Simulation summary

gaseous AsH(iPr), name: hydrido(isopropyl)arsenic / ωB97X-D3(BJ) / As–H distance (center to ligand): 1.526 Å / As–C distance (center to ligand): 1.972 Å / angle subtended at As by C and H: 93 deg
aqueous equilibrium [CrO3F]⁻ + HF ⇌ [CrO2F2(OH)]⁻ / DLPNO-CCSD(T)/CBS//B3LYP-D4 plus ωB97M-V/SMD solvation with no outer waters (remark: not checked against measurements, and ωB97M-V/SMD's mean absolute error on binding constants is 8.1 log units; a large T1 diagnostic) / log10(K_eq) at T = 25 °C: -13.3
rutile tin dioxide, titanium dopant on a tin site, charge +1, spin 1/2, about C2v symmetry, nucleus: O with 1 Ti at 1.97 Å and 2 Sn at 2.09 Å, 2.79 Å from the atom with the most spin, mean of 4 alike / r²SCAN on HSE06 geometries (remark: in a test radical the isotropic part was over 25% off the all-electron value) / ¹⁷O isotropic hyperfine coupling constant: -4.96 MHz / ¹⁷O anisotropic HFCC A_aniso (A∥ = A_iso + 2A_aniso): -6.26 MHz
rock-salt lutetium monosulfide (Fm-3m, #225) / DFT-r2SCAN (remark: not checked against measurements; the phonons aren't converged) / electron-phonon mass enhancement parameter λ: 0.881 / electron–phonon transport coupling parameter: 1.29 / logarithmic average phonon frequency ω_log: 9.99 meV
the gas-phase dissociation VOF3 → VF3 + O / B2GP-PLYP-D3(BJ)//ωB97X-D3(BJ) (remark: not checked against measurements) / 0 K bond dissociation energy: 6.25 eV
amorphous Al2O3 bearing 7.2 fluorine atoms per square nanometer, C atom (bonded to 3 H and Si; one of 3 alike) of intact adsorbed SiMe3(NMe2), at a coverage of 0.90/nm² / HSE06 ΔSCF on r²SCAN+rVV10 geometries (remark: its lab check passed, but had no case like this; one small patch, and a learned potential made the glass; the surface is metastable, as it has a lower form; a bond of the surface opens) / C 1s core-electron binding energy (CEBE) from the adsorbate-free substrate's vacuum level on a scale anchored to one measured line: 290.72 eV
amorphous SiO2 with 4.1 OH per 100 Å² of surface, reaction O-H* + HfCpCl3 → O-HfCl3* + CpH (HfCpCl3 = trichloro(cyclopentadienyl)hafnium) at a full inhibitor layer of (dimethylamino)trimethylsilane (bound by SiMe3(NMe2) + H* → SiC3H9* + C2H7N; 2.8 per nm²), simulation cell cross-section 1.45 nm² / HSE06-D3(BJ)//r²SCAN+rVV10 (remark: not checked against measurements; one patch of a glass that a learned potential made; the slab has a lower form) / reaction energy with the products still adsorbed, referenced to the separated reactants: 1.63 eV / E(separated products) − E(separated reactants): 0.46 eV
CoSi2 (Fm-3m), free-standing 0.92 nm thick (111) film, 9 atomic layers, both faces Si-terminated and cut 0.77 Å above the next Co layer, 300 K, current along [10-1] / DFT-r2SCAN (remark: not checked against measurements) / ballistic electrical conductance per unit transverse length: 11.8 G₀/nm / area-normalized ballistic conductance: 0.991 ×10¹⁵ S/m² / ballistic conductance per unit area relative to bulk: 1.24 / conductivity relative to bulk at the same constant relaxation time: 0.778
F in an interstitial site at the commensurate RuAl(110)/TiN(111) interface with Ti termination on the TiN side, one solute atom per 1.64 nm², with TiN strained 1.7% and -1.2% to fit a 13:21 surface-cell match at 11.3° rotation / DFT-PBEsol (remark: the same calculation in r2SCAN missed its lab check; an idealized interface, with no sites tried inside the TiN; the conductor would break within itself first) / Rice-Wang strengthening energy per solute atom (positive = strengthening, negative = embrittling), solute remaining on the RuAl surface: -1.48 eV
reaction Ru(Cp)* → Ru(cyclo[CCHCHCHCH])* + H* on Ru(10-11) / harmonic transition-state theory on r²SCAN+rVV10//rev-vdW-DF2 (remark: the same calculation in rev-vdW-DF2 missed its lab check on barriers) / log10 of the forward rate coefficient in s⁻¹ at 200 °C: 3.8 / log10 of the forward rate coefficient in s⁻¹ at 300 °C: 5.3 / log10 of the forward rate coefficient in s⁻¹ at 400 °C: 6.4 / log10 k_b (s⁻¹ per site, unit coverages) at 300 °C: 2.6
polar orthorhombic (Pca21) ZrO2 with Sr on 3.12% of the cation sites and compensating vacancies on 1.56% of the O sites, (001) film at +3% biaxial strain, one quasi-random Zr31SrO63 cell / DFT (LDA) (remark: not checked against measurements) / direction-averaged clamped-strain static permittivity: 28.6 / out-of-plane static relative permittivity of the film, strain-clamped: 29.8 / one third of the trace of the optical dielectric tensor: 5.42 / ε_11^S (static, a = long axis): 23.5 / κ along b (static, fixed strain): 32.4 / κ along the polar axis c (static, fixed strain): 29.8
H at an interstitial site in amorphous In-Ga-Zn oxide (In:Ga:Zn = 5:1:6 at. ratio), sample #2, 162 atoms / DFT-HSE06 (remark: a learned potential made the glass; not checked against measurements; the RPA puts such levels lower in energy) / charge transition level ε(+1/-1) below the CBM using the lowest-energy site of each charge state (-1 state restricted to the hydride): -0.90 eV / depth of the thermodynamic transition level ε(+1/-1) below the CBM, using the most stable site for each charge: -0.56 eV
gaseous Ge(CH2SiMe3)Cl3⁻, doublet, anion of: trichloro(trimethylsilylmethyl)germane / ωB97X-D3(BJ) / largest ∠Cl–Ge–Cl: 151 deg
ion-pair dissociation of gaseous Co(SiCl3) into Co⁺ and SiCl3⁻ by electron impact / B2GP-PLYP-D3(BJ)//ωB97X-D3(BJ) (remark: not checked against measurements) / thermodynamic threshold energy at 0 K: 7.27 eV
cubic palladium (Pd) (Fm-3m, #225), one nitrogen atom captured by a single vacancy, equilibrium vacancies, 1 bar NH3 + 1 bar H2, compound formation excluded / PBEsol on rescaled r²SCAN geometries (remark: not checked against measurements; run without spin, though r2SCAN would give the crystal moments) / log₁₀ c_eq (dissolved N atoms per host atom, T = 100 °C): -39.3 / log₁₀ c_eq (dissolved N atoms per host atom, T = 400 °C): -20.9 / log₁₀ c_eq (dissolved N atoms per host atom, T = 800 °C): -12.1
gallium zinc oxide (amorphous, 5 Ga per 1 Zn), Ga atom (neighbours O at 1.88, 1.92, 1.92, 1.99 and 2.00 Å; nearest metal Ga at 2.72 Å; 3.74 Å from the defect) at an O vacancy (charge +1; the missing O was bonded to 2 Ga and 1 Zn; nearest metals Ga at 1.9 Å, Ga at 2.0 Å, Zn at 2.5 Å, Ga at 3.0 Å and Ga at 3.2 Å) / DFT-r2SCAN (remark: not checked against measurements; a learned potential made the glass; this method's Ga and In couplings were 30 to 70% too small in two measured radicals; the isotropic part lacks core polarization; this form is never the stable one in HSE06) / ⁶⁹Ga isotropic HFC constant: 34.5 MHz / ⁶⁹Ga hyperfine tensor eigenvalue closest to zero: 33.3 MHz / principal ⁶⁹Ga hyperfine coupling constant of intermediate magnitude: 33.6 MHz / principal ⁶⁹Ga hyperfine coupling constant of largest magnitude: 36.5 MHz
Si(100)-(2×1):H with one H per dimer atom, etch step (*Si)SiH3 → *SiH + SiH2(g) (SiH2 leaving; once the site has reacted with 2 H2), supercell cross-section 1.18 nm² / r²SCAN+rVV10 (remark: its k-points omit Γ, so the gap may be too wide; may include the relief of strain in an etched pit) / highest occupied energy level of the slab relative to vacuum after the reaction step and removal of any gaseous product: -5.28 eV / E_LUMO − E_vac of the slab (after the step, any gaseous product desorbed): -3.44 eV
interstitial Sn in a-SiN:H with 20 at.% H, charge state 0, ground-state site in each structural model, averaged over models / r²SCAN+rVV10 on r²SCAN geometries (remark: not checked against measurements; the glass is a bond-switching model; the guest binds to a flaw of the glass in some cells) / E_sol vs. bulk Sn: 1.32 eV / dissolution energy with respect to a free Sn atom: -2.07 eV
wurtzite BeO (P63mc), vacancy of O next to interstitial H, in its lowest form at each charge / DD-r²SCAN (remark: not checked against measurements) / relaxation volume for q = -1, E_F at the VBM: 3.6 Å^3 / trace of the relaxation volume tensor for q = -1, E_F at the CBM: -4.6 Å^3 / dΔE_f/dε for (001) in-plane biaxial strain (positive in tension), q = -1, ε_F = 0 at the VBM: -122 meV/% / lowest slope of formation energy vs. tensile strain among defect orientations, uniaxial stress along [100], charge -1, Fermi level at the valence band maximum: -66 meV/% / strain coefficient of the formation energy (tension positive) for uniaxial loading along [100] with free lateral relaxation, most positive over orientations, charge -1, Fermi level at E_V: -36 meV/%
clean Si(001)-2×1 with −1.5% in-plane biaxial strain, reaction Pb (adatom) + Si (top layer) → Pb (top layer) + Si (adatom) (incorporation of an adatom), periodic surface cell, 2.29 nm² / HSE06-D3(BJ)//r²SCAN+rVV10 (remark: not checked against measurements) / energy of incorporation, negative when favorable: 0.41 eV
BN (F-43m), O on N's site, net spin 1 μB at charge 0 and 0 μB at charge -1 / r²SCAN + one-dimensional multiphonon theory with HSE06 coupling (remark: one charge is never the lowest (negative U); such values missed their lab check badly, and real capture can be far faster) / σ_n (direct multiphonon, 300 K, q = 0): 6.7e-20 cm²
isolated neutral K–Sc diatomic system, lowest electronic state found, classical scattering, repulsive part of the potential, K projectile on a stationary Sc target, lab-frame energy / scalar-relativistic r²SCAN (remark: not checked against measurements) / S_n at 187 eV: 334 eV Å² / S_n at 561 eV: 558 eV Å² / S_n at 1870 eV: 888 eV Å² / S_n at 5609 eV: 1190 eV Å²
gas-phase dissociative electron attachment e⁻ + SiCl(NMe2)3 → Si(NMe2)3⁻ + Cl / B2GP-PLYP-D3(BJ)//ωB97X-D3(BJ) (remark: not checked against measurements) / thermodynamic threshold energy at 0 K: 4.13 eV
Cu(111) clean surface, reaction ZnEt2 → ZnEt* + Et* (dissociative adsorption), periodic surface cell, 0.88 nm² / r²SCAN+rVV10 (remark: this method missed its lab check on barriers; no saddle was found; the barrier from the intact adsorbed state is unknown) / E_a from the start of the path: 0.00 eV
Si dangling bond back-bonded to two N and one O near the Si4O5N2/Si(001) interface, 1.9 Å into the amorphous Si4O5N2 from interface 1, total charge 0, reaction: Si-H + NH3 → Si-NH2 + H2 / DFT-HSE06 (remark: one path at one site in one model; an end point may not be fully relaxed; the path dips below its start; not checked against measurements) / total-energy change from initial to final state: -0.14 eV
ZnTe (F-43m), O on Te's site at the coherent twin boundary on (111), a rotation twin, charge 0 / HSE06 on r²SCAN geometries (remark: not checked against measurements) / segregation energy at the site closest to the fault plane (negative = bound): -0.020 eV
periclase (magnesium oxide), carbon dopant on an oxygen site, charge +1, spin 3/2, about Oh symmetry, nucleus: C with 6 Mg at 2.25 Å, part of the defect and with the most spin / DD-PBE0 on HSE06 geometries / isotropic HFCC for ¹³C: 1.71 MHz / anisotropic ¹³C HFC A_aniso (A∥ = A_iso + 2A_aniso): 0.00 MHz / net unpaired spin inside the atomic Voronoi polyhedron: 2.252 electrons
gaseous TiCl4(SMe2)⁻, doublet, anion of: tetrachloro(dimethyl sulfide)titanium / ωB97X-D3(BJ) / max. bond angle Cl-Ti-S: 174 deg
cuprite (cuprous oxide), palladium dopant on a copper site, atoms exchanged with reservoirs of the pure elements / r²SCAN with HSE06 band edges (remark: not checked against measurements) / defect formation energy at mid-gap: 0.51 eV / most stable charge state with the Fermi level at midgap: 0.00 e
elementary step CHCCHCCH* + * → CHCCH* + CHC* on Mo(321) / harmonic transition-state theory on rev-vdW-DF2 (remark: this method missed its lab check on barriers) / log10 of the forward rate coefficient in s⁻¹ at 200 °C: 5.6 / log10 of the forward rate coefficient in s⁻¹ at 300 °C: 6.9 / log10 of the forward rate coefficient in s⁻¹ at 400 °C: 7.9 / log10 k_b (s⁻¹ per site, unit coverages) at 300 °C: 0.9
substitutional S on the Pd site in a freestanding pentagonal PdS2 monolayer / dielectric-dependent range-separated hybrid r²SCAN (remark: a charge is only barely stable; such values missed their lab check) / transition level ε(-/0) measured from the VBM: 2.75 eV / transition level ε(-/0) measured down from the CBM: 0.00 eV / vacuum-aligned ε(0/-1): -3.77 eV
Cr single atom + 2 V_S (adjacent, both top layer) in free-standing 1H-WS2 monolayer / r²SCAN+rVV10 (remark: not checked against measurements; assumes that the spin changes freely) / permeation barrier through the sheet from the upper side, relative to the adsorption site where the atom lands: 3.68 eV / activation energy for passing through the sheet from below, starting from the landing site: 2.46 eV